Computed values

r2SCAN+U gives WRb2ClF6 (#1) a m_h* (5° from a) of 26 m_e.

r2SCAN+U+rVV10 gives MnRb3Ge2Br9 (#164) an effective hole mass parallel to the ab plane of 1.2 m_e and an effective mass of holes in the c direction of 1.6 m_e.

r2SCAN+U gives Fe2Mn2Li8O11 (#1) a hole effective mass along the b axis of 6.0 m_e.

r²SCAN predicts that K3B6O10Br (#160) has an effective hole mass parallel to the ab plane of 27 m_e and an effective mass of holes in the c direction of 20 m_e.

r²SCAN gives InCuTlF6 (#74) an effective mass of holes in the c direction of 2.0 m_e and a hole effective mass along the b axis of 3.7 m_e.

r²SCAN gives Al4Mg2Si5O18 (#1) a hole eff. mass (a direction) of 2.2 m_e and an effective mass of holes in the [01−1] direction of 11 m_e.

r2SCAN+rVV10 gives AuRhF6 (C2/m) a hole effective mass at 7° from [10−1] of 2.4 m_e, a hole effective mass at 6° from [101] of 7.7 m_e and a hole effective mass along the b axis of 32 m_e.

r2SCAN+rVV10 predicts that C13H13NO2S (#2) has a hole effective mass m_h* at 8° from the (001) normal of 14 m_e and a hole mass 17° off the bc-plane normal of 44 m_e.

r²SCAN gives PdZn2O4 (#74) a hole eff. mass (a direction) of 0.79 m_e, an effective mass of holes in the c direction of 2.6 m_e and a hole effective mass along the b axis of 3.5 m_e.

r2SCAN+U predicts that SnGa2FeO6 (#1) has an effective hole mass along a direction 23 degrees from the crystallographic b axis of 15 m_e and a m_h* (9° from a) of 30 m_e.

r²SCAN predicts that SnAg3Y3S8 (#166) has an effective hole mass parallel to the ab plane of 0.73 m_e and an effective mass of holes in the c direction of 0.56 m_e.

r2SCAN+rVV10 gives AlSe (#160) an effective hole mass parallel to the ab plane of 3.2 m_e and an effective mass of holes in the c direction of 0.21 m_e.